crystal	symmetry	case	functional	remark	average phonon-defect scattering rate at 0.5 THz [ns⁻¹]	average phonon-defect scattering rate at 1 THz [ns⁻¹]	average phonon-defect scattering rate at 1.5 THz [ns⁻¹]	average phonon-defect scattering rate at 2 THz [ns⁻¹]	average phonon-defect scattering rate at 3 THz [ns⁻¹]	average phonon-defect scattering rate at 4 THz [ns⁻¹]
rhombohedral ZnInGaO4 (indium gallium zinc oxide)	#160	Ir on the In site, ordered cell, neutral defect density 1e20 cm⁻³	HSE06 (partly with r2SCAN force constants) + T-matrix and Boltzmann transport	the same calculation in r2SCAN missed its lab check; the real, disordered material conducts heat much less well	0.010	0.14	0.62	1.3	32	21